First-principles data

formula	symmetry	theory	average bond length from Ac to its 6 closest atoms [Å]	average bond length from Y to its 6 closest atoms [Å]
monoclinic AcY2Tl3Te6	C2/m, no. 12	HSE06	3.302	3.115